Calculations on the gas-phase reaction GaCp → Ga + Cp with CCSD(T)//PBE0-D3(BJ) (remark: not checked against measurements) yield a bond strength as the dissociation enthalpy at T = 298 K of 355.7 kJ/mol.